GaN(0001) with every top Ga atom capped, three in four by OH and one in four by H$_{2}$O, reaction O-H* + TiCl4 → O-TiCl3* + HCl (first ligand exchange), lateral cell area of 1.05 nm²
functional: r2SCAN+rVV10
remark: this method missed its lab check on barriers; a higher saddle may lie on the way; other bonds change too; the polar slab has an unscreened field; the saddle may be that of another motion
activation energy with respect to the adsorbed reactant: 1.38 eV
E$_{TS}$ relative to separated reactants: -0.13 eV
reverse barrier relative to an intermediate state: 1.58 eV
ΔE‡_overall, largest rise from any state to a subsequent one, desorption step included: 1.38 eV

short-circuited Ni(111)/wurtzite Al$_{0.67}$Sc$_{0.33}$N(0001)/Ni(111) capacitor, 8 cation monolayers, chemically ordered with zigzag rows of the minor cation, single-domain state, abrupt contacts to fcc Ni strained onto the film
functional: PBEsol on r2SCAN+rVV10 geometries
remark: the same calculation in r2SCAN+rVV10 missed its lab check; includes any change in the interface's bonding
n-type SBH difference between polarization states (away from minus toward the electrode): -0.10 eV

otherwise clean GaP(110), reaction AsH2* + H* → AsH* + H2(g) (elimination from an adsorbed fragment; the group's H leaves with the other site's H) at two bonded surface atoms (Ga-AsH2 and P-H), lateral cell size 1.25 nm²
functional: transition-state theory on RPBE//r2SCAN+rVV10
remark: not checked against measurements; a lower path may exist
common logarithm of the barrier-crossing rate coefficient in s⁻¹ at 400 °C: -0.2
common logarithm of the barrier-crossing rate coefficient in s⁻¹ at 550 °C: 2.1
common logarithm of the barrier-crossing rate coefficient in s⁻¹ at 700 °C: 3.7

SiO$_{2}$(101) (α-cristobalite, 4.9 single silanols/nm²), reaction Al-O-H* + InMe3 → Al-O-InMe2* + CH4 (next cycle's ligand exchange; following O-H* + AlMe3 → O-AlMe2* + CH4 and then O-AlMe2* + H2O → O-AlMe(OH)* + CH4 and then O-AlMe(OH)* + H2O → O-Al(OH)2* + CH4; the grafted Al is bonded to one O and one OH of the surface), lateral cell size 1.63 nm²
functional: HSE06-D3(BJ)//r2SCAN+rVV10
remark: not checked against measurements; the reference surface relaxed to a lower form; the starting fragment isn't quite the equation's
reactant adsorption energy (negative if bound): -1.12 eV
ΔE$_{rxn}$ (separated reactants → separated products): -1.95 eV
ΔE$_{rxn}$ from separated reactants to products still adsorbed on the surface: -2.20 eV
desorption energy of the gas-phase product: 0.24 eV

clean Ge(100)-p(2×2) surface with asymmetric dimers, surface Ge atom (bonded to 3 Ge, and to C and Al of the adsorbate; 0.4 Å below the adsorbate-free surface's top heavy atom) beside intact adsorbed AlMe3, coverage = 0.78/nm2
functional: r2SCAN ΔSCF on r2SCAN+rVV10 geometries
remark: its lab check passed, but had no case like this; a 3p hole stands in for the 3d one; at best metastable, as a reacted form is lower
binding energy E$_{b}$ of the germanium 3d5/2 level with respect to the vacuum level of the surface without adsorbates (calibrated to one measured line): 34.26 eV
Ge 3d5/2 core-level shift with respect to the substrate line: 0.47 eV
initial-state component of the Ge 3d5/2 binding energy shift with respect to the substrate line: 0.38 eV
core-hole screening contribution to the Ge 3d5/2 BE shift relative to the substrate signal: 0.09 eV

Si(100)-(2×1):H with one H bonded to each Si of every dimer, band of the O-C stretch of CH3 bonded to O (mixed with the C-C stretch of CH2 bonded to C and Si; 3 modes per cell) at the reacting site after the step Si-H* + Si(nPr)(OMe)3 → Si-Si(nPr)(OMe)2* + MeOH, A$_{cell}$ = 1.2 nm²
functional: PBEsol
remark: the product may have lower forms
harmonic freq. (intensity-weighted avg.): 1077 cm⁻¹

O vacancy with 2 neighboring O replaced by 2 N, near the a-HfO$_{2}$/a-SiO$_{2}$ interface, z = 1.2 Å into amorphous HfO$_{2}$, with z = 0 at interface 1
functional: HISS
remark: one site in one model; involves a charge at which two N have bonded as N2 or its anion; the defect moves or rebonds away from this site; an unsure charge correction; the same calculation in HSE06 missed its lab check
+6/+5 trap level above the valence band edge of amorphous HfO$_{2}$: 2.09 eV

clean Ru(0001), band of the skeletal bend at Si bonded to three F and two Ru (mixed with the Ru-F stretch of F bonded to Ru and Si; the lower in wavenumber of 2 such; one mode per cell) at the reacting site before the step F* + SiF3* → SiF4 (earlier: SiF4 dissociates at its bond to F), A$_{cell}$ = 1.0 nm²
functional: rev-vdW-DF2
remark: such values missed their lab check in r2SCAN+rVV10
harm. freq.: 291 cm⁻¹

hydroxylated wurtzite ZnO(0001) surface with 5.6 OH per nm² in bridge sites, C atom (bonded to 3 H and N; C-N 1.45 Å; one of 4 alike) of intact adsorbed Hf(NMe2)4, coverage = 0.92/nm2
functional: PBEsol ΔSCF on r2SCAN+rVV10 geometries
remark: not checked against measurements; the slab has an unscreened polarization field; a bond of the surface opens
core-level shift of C 1s, referenced to C bonded to 3 H and N in isolated Hf(NMe2)4, mean of 8 such atoms: -2.55 eV

monoclinic ZrO$_{2}$, space group P21/c, with Ca on 6.25% and W on 6.25% of cation sites, stress-free, Zr$_{28}$Ca$_{2}$W$_{2}$O$_{64}$ SQS supercell, one configuration
functional: HSE06 on r2SCAN+rVV10 geometries
remark: not checked against measurements
calculated energy band gap (counting any defect levels): 3.97 eV

substrate-free (001) film of beta-Ga$_{2}$O$_{3}$ (C2/m) made up of 6 cationic layers, indexing cell 12.2 × 3.0 × 5.8 Å, biaxial strain: -2%, adsorbates: none
functional: r2SCAN+rVV10
remark: not checked against measurements; the k-mesh can miss a band edge
electron affinity (EA) based on the bulk conduction band edge, averaged over the top and bottom surfaces: 6.71 eV

amorphous phase of In-Ga-Zn-O with 1:4:1 cation stoichiometry, O atom (bonded to 1 In and 2 Ga at 1.83 to 2.09 Å), no defects, quench #5
functional: r2SCAN with semicore states
remark: such values missed their lab check; a learned potential made the glass
electric quadrupole coupling constant C_Q of the O-17 nucleus: 5.72 MHz

amorphous In-Ga-Zn oxide (In:Ga:Zn = 1:2:1), Ga atom (bonded to 4 O at 1.83 to 1.90 Å), defect-free, quenched sample 5
functional: LAK on r2SCAN geometries
remark: such values missed their lab check; a learned potential made the glass
quadrupole interaction constant C_Q of the ⁷¹Ga nucleus: 12.5 MHz

interstitial W in amorphous Ta$_{3}$N$_{5}$, q = +6, midgap Fermi level, mean over the most stable site in each supercell
functional: PBEsol on r2SCAN geometries
remark: not checked against measurements; a learned potential made the glass; the glass settled further in some cells; this method may prefer other sites
solution energy referenced to bulk W: -4.16 eV
solution energy relative to a free W atom: -13.31 eV

HfZrO$_{4}$ [Pc, no. 7], O-site F complexed with Hf-site W, polar orthorhombic phase, Hf and Zr in alternate (001) planes, charge 0, spin 3/2, on the O site with 2 Hf and 1 Zr at a mean 2.11 Å, about C1 symmetry, nucleus: Zr with 7 O at 2.04 to 2.29 Å, 3.42 Å from the atom with the most spin
functional: PBEsol on HSE06 geometries
Voronoi spin population of the atom: 0.020 electrons

monoclinic B$_{4}$C [Cm, no. 8], Cl interstitial defect, growth conditions chosen to minimise the dopant's formation energy, Cl chemical potential -1.44 eV referenced to the element
functional: r2SCAN with HSE06 band edges
remark: a lower state may be missing; not checked against measurements
formation energy (charge +1, Fermi level at VBM): 6.80 eV
formation energy for E$_{F}$ in the middle of the band gap: 8.70 eV

aqueous acid–base equilibrium [Sc(C$_{2}$H$_{5}$O$_{7}$P$_{2}$)(H$_{2}$O)$_{4}$] ⇌ H⁺ + [Sc(C$_{2}$H$_{5}$O$_{7}$P$_{2}$)(OH)(H$_{2}$O)$_{3}$]⁻, ligand, in any protonation state: 1-hydroxyethane-1,1-diphosphonate
functional: ωB97M-V/SMD//B3LYP-D4 with no outer waters and a literature proton hydration energy
remark: this method missed its lab check; the method's mean absolute error on like measurements is 4.1 log units
ionisation constant pKa at 25 °C: 3.3
standard Gibbs free energy of reaction at 25 °C: 18.9 kJ mol⁻¹

amorphous In-Zn oxide (In:Zn = 5:1), In atom (with a share of the trapped electrons; neighbours O at 2.20, 2.24, 2.25 and 2.26 Å; nearest metal In at 2.98 Å; 2.81 Å from the defect) at interstitial H (charge -1; as a hydroxyl; nearest metals Zn at 2.5 Å, Zn at 2.7 Å, In at 2.8 Å, In at 2.8 Å and In at 2.9 Å)
functional: LAK ΔSCF on r2SCAN geometries
remark: not checked against measurements; a learned potential made the glass; it may ionize in a larger cell; metals trap two of the electrons, and in HSE06 such forms are almost never as stable as charge +1; without the cell's charged background, about 0.2 eV higher per unit of positive charge
In 3d core-level shift (CLS) from the mean In binding energy in the pristine film: 0.08 eV

perovskite-type BaTiO$_{3}$ in which strontium replaces 6 of the barium atoms and zirconium replaces 6 of the titanium atoms in 8 formula units, one quasirandom cell, free-standing (stress-free), SG Cc (No. 9)
functional: r2SCAN+rVV10
remark: not checked against measurements
average Ba–ligand bond length: 2.858 angstrom
shortest nearest-neighbour bond length at Ba sites: 2.646 angstrom
ECoN(Ba): 10.4
largest Ba displacement magnitude u$_{max}$ from ideal positions: 0.07 angstrom
average Sr–ligand bond length: 2.734 angstrom
shortest nearest-neighbour bond length at Sr sites: 2.521 angstrom

amorphous phase of In-Ga-Zn-O with 3:1:2 cation stoichiometry, Zn atom (bonded to 4 O; 3.52 Å from the defect) at interstitial H (charge -1; as H on metal; nearest metals Zn at 1.7 Å, In at 1.8 Å, In at 2.8 Å, In at 2.8 Å and Ga at 3.4 Å)
functional: r2SCAN
remark: not checked against measurements; a learned potential made the glass; usually not the lowest form at this charge; without the cell's charged background, about 0.2 eV higher per unit of positive charge; with the core hole its sign may differ
initial-state contribution to the Zn 1s binding energy shift from the average over Zn atoms in the defect-free film: -0.28 eV
Zn 1s binding energy shift without final-state effects, relative to the same atom in the absence of the defect: -0.08 eV

interstitial O atom close to the interface of amorphous HfO$_{2}$ with single-layer MoS$_{2}$, 0.0 Å into the monolayer MoS2 from interface 2, bonded to 1 Hf + 1 S at charge 0, bonded to 1 Hf + 1 S at charge -2
functional: HSE06+D3(BJ)
remark: one site in one model; includes a wider rearrangement of the stack; not converged with the cell's size; this method missed its lab check
U_eff (q = -1): -0.09 eV

monoclinic Al$_{7}$BN$_{8}$ [Cm, no. 8], Al-site Sc, ordered alloy, Wyckoff position 4b coordinated by 4 N atoms at 1.90 Å on average, in the growth limit that minimizes the defect formation energy, with Sc and Al chemical potentials of -3.33 and -2.23 eV referenced to the pure elements
functional: r2SCAN with HSE06 band edges
remark: the host itself is unstable; the chemical potentials are unsure; an unsure finite-size correction; not checked against measurements
formation energy (charge -4, Fermi level at VBM): 21.36 eV

monoclinic InGaZnO$_{4}$ [P2/m, no. 10], Zn-site Al complexed with Zn-site Li, ordered cation arrangement, net magnetization 1 μB (q = +1), 0 μB (q = 0)
functional: HSE06 + one-dimensional multiphonon theory
remark: from an extrapolated curve; other routes probably dominate; such values missed their lab check badly, and real capture can be far faster
hole capture cross-section σ$_{p}$ at 300 K via direct multiphonon emission, defect charge q = 0 before capture: 3e-20 cm²
hole capture cross-section σ$_{p}$ at 150 K via direct multiphonon emission, defect charge q = 0 before capture: 7.6e-23 cm²
hole capture cross-section σ$_{p}$ at 450 K via direct multiphonon emission, defect charge q = 0 before capture: 3.1e-19 cm²
hole capture coefficient C$_{p}$ at 300 K by direct multiphonon capture, initial charge state 0: 2.4e-13 cm³/s
activation energy of the hole capture cross section near 300 K for charge state 0: 0.18 eV

fragmentation of surface-bound AlH(CH$_{3}$)$_{2}$ into AlH(CH$_{3}$) and CH$_{3}$ adsorbates on Al-terminated Al$_{3}$Ta(110) after preadsorption of 17.9 × 10¹⁴ Ta atoms/cm², lateral cell area: 1.4 nm²
functional: harmonic transition-state theory on optB88-vdW//rev-vdW-DF2
remark: the same calculation in rev-vdW-DF2 missed its lab check on clean surfaces' barriers; the barrier may be too high, as the path starts above the reactants' lowest state; further bonds break past the saddle
common logarithm of the reaction probability per molecule striking the surface from the gas at 300 °C: 0.0

amorphous phase of In-Ga-Zn-O with 4:2:3 cation stoichiometry, In atom (bonded to 5 O; 3.79 Å from the defect) at an O vacancy holding one H (charge -1; as H on metal; the missing O was bonded to 2 In and 1 Ga; nearest metals In at 1.8 Å, In at 1.8 Å, Ga at 2.1 Å, In at 3.1 Å and Ga at 3.2 Å)
functional: r2SCAN
remark: not checked against measurements; a learned potential made the glass; it may ionize in a larger cell; metals trap two of the electrons, and in HSE06 such forms are almost never as stable as charge +1; without the cell's charged background, about 0.2 eV higher per unit of positive charge; with the core hole its sign may differ
initial-state contribution to the In 1s binding energy shift from the average over In atoms in the defect-free film: 0.29 eV
In 1s binding energy shift without final-state effects, relative to the same atom in the absence of the defect: -0.01 eV

surface-hydroxylated α-Al$_{2}$O$_{3}$(1$\bar{1}$02) with both non-bridging (4.1 nm⁻²) and bridging (4.1 nm⁻²) OH, band of the O-H stretch of hydrogen-bonded OH bonded to three Al (the highest in wavenumber of 3 such; one mode per cell) at the reacting site after the step O-H* + SiMe3(NMe2) → O-SiMe3* + HNMe2, A$_{cell}$ = 1.2 nm²
functional: rev-vdW-DF2
remark: the product may have lower forms
mean length of the bonds involved in the stretch: 1.025 angstrom

V_Si near the SiO$_{2}$/4H-SiC(1$\bar{1}$00) interface, in 4H-SiC, 2.1 Å from interface 2, site coordinated by 4 C
functional: TASK
remark: one site in one model; the defect moves or rebonds away from this site; includes a wider rearrangement of the stack; the same calculation in HSE06 missed its lab check
U_eff (q = +1): 1.28 eV
U_eff (q = 0): -0.30 eV
U_eff (q = -1): 0.36 eV

Al(N(CH3)2)3 adsorbed on Al/Ni-terminated NiAl(110) precovered with 3.7 PF3 per nm², 1.64 nm² cell
functional: rev-vdW-DF2
remark: the layer rearranges into a higher form than its reference, and a lower one may exist
adsorbate net charge from Bader charge analysis: -0.11 e
adsorbate-induced work function change: -0.56 eV
highest-frequency harmonic mode of the adsorbate: 3080 cm⁻¹

tetragonal (P4mm) PbTiO$_{3}$(001) sandwiched between short-circuited Cu(001) electrodes, 17 cation monolayers, TiO$_{2}$ terminal planes, fcc Cu metal strained in-plane to the ferroelectric, atomically sharp single-domain model
functional: RPBE on r2SCAN+rVV10 geometries
remark: the same calculation in HSE06 missed its lab check; the electrode is strained by up to 8.7%; carriers spilled into the film in r2SCAN+rVV10, so barriers and fields reflect a pinned band edge, not the interface
electron injection barrier at the electrode from which the polarization points away: 0.46 eV
Φ$_{n}$ (P pointing toward the interface): -0.46 eV
Φ$_{p}$ (P pointing away from the interface): 1.24 eV
p-type Schottky barrier with polarisation pointing towards the interface: 2.16 eV

reaction Rh(acac)3* → Rh(CH$_{3}$C(O)CHC(CH$_{2}$)O)(acac)2* + H* on Rh(211) precovered with 5.6 O per nm², 1.78 nm² cell, acac: acetylacetonate
functional: rev-vdW-DF2
breaking C-H bond distance at the TS: 1.53 angstrom
ν‡ (magnitude of the imaginary frequency, fixed slab): 740 cm⁻¹
Bader charge on the adsorbate in the transition state (net): 0.26 e
zero-point energy contribution to the forward activation barrier: -0.15 eV

NiCl adsorbed on Si-terminated NiSi2(111) precovered with 6.1 I per nm², 1.15 nm² cell
functional: rev-vdW-DF2
remark: this method missed its lab check on clean surfaces; an adsorbed state may be short-lived
E$_{f}$ [reference phases: Ni(s), HCl(g), H$_{2}$(g)]: -0.84 eV
adsorption energy difference from the bare surface (positive if weaker): 0.51 eV

SiH$_{4}$ on Si-terminated TaSi$_{2}$(10$\bar{1}$2) with a preadsorbed CH$_{3}$O density of 7.9 × 10¹⁴ cm⁻², lateral cell area: 1.53 nm²
functional: RPBE//rev-vdW-DF2
remark: the same calculation in rev-vdW-DF2 missed its lab check on clean surfaces; the surface itself rearranges; the layer rearranges into a lower form than its reference; an adsorbed state may be short-lived; it may split as it lands; the layer has a lower arrangement that the search missed; the search may have missed a lower arrangement of the layer; may include a further rebuilding of the surface
adsorption energy (negative values indicate binding): 0.12 eV